First-principles data

Task: estimate the DFT-PBEsol result for the (112̄0) facet of Cd₂PI (P3m1) (4.3 Å slab).
Answer: surface formation energy 0.2 J m⁻²

Task: estimate the DFT-PBEsol result for the (112̄0) facet of WC-type tantalum carbide (7.6 Å slab).
Answer: surface formation energy 2.8 J m⁻²
Experiment gives TaC (phase not stated) a mean surface energy of 1.29 J/m² (1373 K).